First-principles data

We ran r2SCAN+SOC on trigonal LaPt₂PdSi₂ in #164 and found that its DOS near E_F (about ±0.2 eV) is 0.375 states/eV per atom.

We ran OFR2 on cubic Rh₃Ru in #221 (on the lattice of Rh3Co) and found that its DOS near E_F (about ±0.2 eV) is 1.104 states/eV per atom and its avg. Fermi velocity v_F is 5.536 10⁵ m/s.